First-principles data

| formula | space group | case | method | remark | result |
|---|---|---|---|---|---|
| amorphous In-Ga oxide (In:Ga = 2:1) | - | In atom (neighbours O at 2.08, 2.10, 2.16, 2.32 and 2.33 Å; nearest metal In at 3.21 Å; 2.06 Å from the defect) at an O vacancy (charge +1; the missing O was bonded to 3 In; nearest metals In at 1.9 Å, In at 2.1 Å, In at 2.3 Å, In at 3.4 Å and In at 3.4 Å) | LAK on r2SCAN geometries | a learned potential made the glass; this form is never the stable one in HSE06 | N_s↑ − N_s↓ in the atom's PAW sphere 0.022 electrons; p-projected spin density integrated over the atomic PAW sphere 0.021 electrons; d-orbital spin population in the atom's PAW sphere 0.012 electrons |
| the reaction SiCl2F* → SiClF* + Cl* on Si-terminated C49-TiSi2(021) (axes a < c < b) | - | - | harmonic transition-state theory on r2SCAN+rVV10//rev-vdW-DF2 | the same calculation in rev-vdW-DF2 missed its lab check on barriers; the barrier may be too low, as DFT didn't follow the whole path | log10(k_1/s⁻¹), forward step, T = 200 °C 6.5; log10(k_1/s⁻¹), forward step, T = 300 °C 7.6; log10(k_1/s⁻¹), forward step, T = 400 °C 8.4; log₁₀(k_−1/s⁻¹), reverse step, per site with θ = 1 for each reacting adsorbate, T = 300 °C 2.5 |
| amorphous Si3N4 with 4.3 NH2 and 4.3 NH per 100 Å² of surface | - | reaction N-H* + Ru(EtCp)2 → N-Ru(EtCp)* + EtCpH (Ru(EtCp)2 = bis(ethylcyclopentadienyl)ruthenium) at a full inhibitor layer of 2,2,6,6-tetramethyl-3,5-heptanedione (enol) (bound by Hthd + NH2* → C11H19O2* + NH3; 1.7 per nm²), less one molecule per cell,, 1.16 nm² slab cell, gas phase at 10 Pa | transition-state theory on optB88-vdW//r2SCAN+rVV10 | not checked against measurements; its edge-sharing tetrahedra may be unusually reactive; one patch of a glass that a learned potential made; the reference layer relaxed to a lower form; the slab has a lower form; with estimated vibrations | log10 of the rate constant of the reverse reaction in s⁻¹ at 250 °C 7.2; E_a,des of the gaseous product at 250 °C (Arrhenius) 1.73 eV; log10 of the desorption rate constant of the gaseous product in s⁻¹ at 250 °C 1.8 |
| tetragonal P42/nmc ZrO2 with Si substituting 6.25% of the cations | - | epitaxially strained to the (111) plane of the polar phase at 0% biaxial strain, in its own lowest-energy orientation, single Zr30Si2O64 SQS | PBEsol | not checked against measurements | shortest pseudocubic lattice parameter 5.054 Å; pseudocubic lattice parameter b_pc, with a_pc ≤ b_pc ≤ c_pc 5.061 Å; pseudocubic long-axis length 5.226 Å |
| a-Ta2O5 slab with 4.7 surface OH per nm² | - | reaction C3H9Si* + H2 → C3H10Si + H* at a full inhibitor layer of (dimethylamino)trimethylsilane (bound by SiMe3(NMe2) + H* → SiC3H9* + C2H7N; 3.9 per nm²), 1.27 nm² slab cell, gas phase at 10 Pa | transition-state theory on HSE06-D3(BJ)//r2SCAN+rVV10 | r2SCAN+rVV10 missed its lab check on layers' densities and losses; one patch of a glass that a learned potential made; the loss may only thin the layer; the slab has a lower form; with estimated vibrations | log10 of the net rate per site in s⁻¹ at 150 °C, ignoring competing reactions -25.1; log10 of the net rate per site in s⁻¹ at 250 °C, ignoring competing reactions -19.8; log10 of the net rate per site in s⁻¹ at 350 °C, ignoring competing reactions -16.3; log10 of the net rate per site in s⁻¹ at 450 °C, ignoring competing reactions -13.7 |
| reaction Ni(dmap)* + H* → Ni* + Hdmap* on Ni/Si-terminated NiSi(111) | - | Hdmap: 1-dimethylamino-2-propanol, dmap: 1-dimethylamino-2-propoxide | rev-vdW-DF2 | this method missed its lab check; the saddle is only one stage's, and another may be higher; a much lower path may exist; DFT didn't follow the whole path | E_TS − E_IS, with the reactants adsorbed separately as the initial state 2.45 eV |
| amorphous In-Ga-Zn oxide (In:Ga:Zn = 4:2:3) | - | In atom (bonded to 6 O at 2.11 to 2.41 Å), defect-free, quenched sample 6 | LAK on r2SCAN geometries | such values missed their lab check, which had only other elements; a learned potential made the glass | ¹¹⁵In NMR quadrupolar coupling parameter C_Q 215 MHz |
| reaction MoCp(CO)2(NO)* + O* → Mo(cyclo[CCHCHCHCH])(CO)2(NO)* + OH* on Mo(321) | - | - | harmonic transition-state theory on optB88-vdW//rev-vdW-DF2 | the same calculation in rev-vdW-DF2 missed its lab check on barriers | log₁₀(k_1/s⁻¹), forward step, per site with θ = 1 for each adsorbed reactant, T = 200 °C -8.0; log₁₀(k_1/s⁻¹), forward step, per site with θ = 1 for each adsorbed reactant, T = 300 °C -4.4; log₁₀(k_1/s⁻¹), forward step, per site with θ = 1 for each adsorbed reactant, T = 400 °C -1.8; log₁₀(k_−1/s⁻¹), reverse step, per site with θ = 1 for each reacting adsorbate, T = 300 °C -1.7 |
| the gas-phase dissociative electron attachment e⁻ + SnFCl3 → SnCl3 + F⁻ | - | - | PBE0-D3(BJ)//ωB97X-D3(BJ) | not checked against measurements | thermochemical threshold at 0 K 1.20 eV |
| c-BP | - | Ni dopant on a B site (Ni_{B}) | G0W0@r2SCAN + r2SCAN relaxation energies | less sure for a partly filled d or f shell; a charge may not be stable; not converged with the cell's size; not checked against measurements | double acceptor level (−/2−) above E_v 2.03 eV |
| α-Al2O3 | - | Pd dopant on an Al site (Pd_{Al}), charge state +1, free-carrier scattering neglected, defect concentration 1 × 10²⁰ cm⁻³, T = 300 K, RTA | PBEsol (partly with r2SCAN force constants) + T-matrix and Boltzmann transport | the same calculation in r2SCAN missed its lab check on dopants that give free carriers; the defect's scattering is probably a little low | frequency up to which the spectral thermal conductivity integrates to 50% of κ_lat 4.2 THz; phonon mean free path (MFP) at which cumulative κ reaches 50% of the total 44 nm |
| tetragonal (P42/nmc) phase of HfO2 doped with Al on 12.5% of cation sites, with 3.12% of the O sites vacant for charge compensation | - | epitaxially strained to the (111) plane of the polar phase at 0% biaxial strain, in its own lowest-energy orientation, single Hf28Al4O62 SQS | LDA | not checked against measurements; the tetragonal cell is distorted, and is tetragonal only on average | shortest pseudocubic lattice parameter 4.983 Å; pseudocubic lattice parameter b_pc, with a_pc ≤ b_pc ≤ c_pc 5.029 Å; pseudocubic long-axis length 5.116 Å |
| wurtzite GaN | P6_3mc | Fe–H defect pair (Fe_{Ga}–H_{i}), charge 0, spin 2, about Cs symmetry, nucleus: Ga with 4 N at 1.93 to 1.96 Å, 2.75 Å from the atom with the most spin, mean of 2 alike | r2SCAN on HSE06 geometries | the isotropic part lacks core polarization; in a test radical the isotropic part was over 25% off the all-electron value | Fermi contact term for ⁶⁹Ga 4.62 MHz; axial hyperfine coupling constant b of ⁶⁹Ga (with A∥ = a + 2b) 0.74 MHz |
| gas-phase reaction BH2(NHtBu) → BH + tBuNH2 | - | - | PBE0-D3(BJ) | - | imaginary frequency of the transition state (absolute value) 1389 cm⁻¹; transition-state B-H bond length (bond being broken) 1.503 Å; transition-state B-N bond length (bond being broken) 1.507 Å; internuclear distance of the partially formed N-H bond in the activated complex 1.165 Å |
| gaseous ScI | - | name: scandium monoiodide | ωB97X-D3(BJ) | a ground state's spin is unsure | Hirshfeld charge of the scandium atom 0.28 e; Hirshfeld charge of the iodine atom -0.28 e; Sc Hirshfeld spin population 1.96; I Hirshfeld spin population 0.04 |
| regular Si-O bond near the interface of SiO2 on Si0.75Ge0.25(001) strained to Si | - | 0.6 Å into the Si0.75Ge0.25 from interface 1, total charge 0, reaction: Si-O + H2O → Si-OH + H-O | r2SCAN | one path at one site in one model; the products have a lower arrangement; not checked against measurements | reverse activation energy 0.21 eV; ΔE_rxn 1.43 eV |
| gaseous Zr(MeCp)2(OMe) | - | name: methoxobis(methylcyclopentadienyl)zirconium | PBE0-D3(BJ)//ωB97X-D3(BJ) | not checked against measurements; more diffuse functions might bind the anion more | electron affinity E(optimized neutral) − E(optimized anion) 0.06 eV; VDE of the anion 0.15 eV |
| free-standing (001) slab of polar orthorhombic (Pca21) ZrO2 with 6 cation layers | - | polar c axis, 1 O replaced by N on the positive surface and as many H⁺ adsorbed on the negative surface per 27 Å² cell | r2SCAN+rVV10 | not checked against measurements | effective co-ordination number of cation layer 1, counting inwards from the face with positive bound polarisation charge 5.1; effective co-ordination number of cation layer 2, counting inwards from the face with positive bound polarisation charge 6.7; effective co-ordination number of cation layer 3, counting inwards from the face with positive bound polarisation charge 6.7; effective co-ordination number of cation layer 4, counting inwards from the face with positive bound polarisation charge 6.8; effective co-ordination number of cation layer 5, counting inwards from the face with positive bound polarisation charge 6.6; effective co-ordination number of cation layer 6, counting inwards from the face with positive bound polarisation charge 5.7 |
| a shorted capacitor of wurtzite Al0.67Sc0.33N (0001) between Pt(111) electrodes | - | 8 cation planes thick, ordered alloy with zigzag chains of the rarer cation, fcc Pt strained to fit the film, abrupt single-domain model, with 1/3 N removed for each outermost cation at its top interface, at the bottom electrode | spin-polarized r2SCAN+rVV10 on geometries relaxed without spin | the same calculation in r2SCAN+rVV10 missed its lab check; includes any change in the interface's bonding | switching-induced shift of the electron injection barrier (P away from minus toward the electrode) -0.58 eV |
| MeNH2 adsorbed on bare Cu(111) | - | 1.14 intact molecules per nm² | vdW-DF2 | - | shortest bond from adsorbate N to surface Cu 2.21 Å |
| CpH adsorbed on Co/Si-terminated CoSi(100) | - | - | optB88-vdW//rev-vdW-DF2 | the same calculation in rev-vdW-DF2 missed its lab check on binding energies | Gibbs adsorption energy within the harmonic approximation at 200 °C and 10 Pa -0.05 eV; Gibbs adsorption energy within the harmonic approximation at 300 °C and 10 Pa 0.23 eV; Gibbs adsorption energy within the harmonic approximation at 400 °C and 10 Pa 0.52 eV |
| F_i defect in amorphous In-Ga-Zn oxide, cation ratio In:Ga:Zn = 5:1:6 | - | site where it relaxes to a fluoride ion in the -1 charge state, d(F–Zn) = 1.95, 2.05, 2.12 Å, E_F = E_C, μ_F = ½E(F2) | HISS | a learned potential made the glass; not checked against measurements; one site in one model | charged-state formation energy (q = -1) -3.68 eV |
| the gas-phase reaction PCl2(NEt2) → PCl2 + NEt2 | - | - | ωB97M-V//PBE0-D3(BJ) | not checked against measurements | DH_298 (bond dissociation enthalpy) 303.8 kJ mol⁻¹; Gibbs free energy of reaction at 298 K and 1 bar 248 kJ mol⁻¹; Gibbs free energy of reaction at 500 K and 1 bar 209 kJ mol⁻¹; Gibbs free energy of reaction at 700 K and 1 bar 170 kJ mol⁻¹ |
| O vacancy in amorphous Al2O3 stack with Pt(111) electrodes | - | N = 9.9×10¹³ cm⁻², 2.2 Å from the electrode's outermost plane at interface 2, site with 2 Al and 1 Pt bonds | PBEsol | one site in one model; not checked against measurements | defect formation energy for electrons exchanged with the electrode Fermi level, with respect to O2 molecules 3.61 eV; O scavenging energy, site to electrode interstitial (negative if favorable) 4.68 eV; energy change on moving this site's O atom to the closer interface (negative if energetically favorable) 2.37 eV |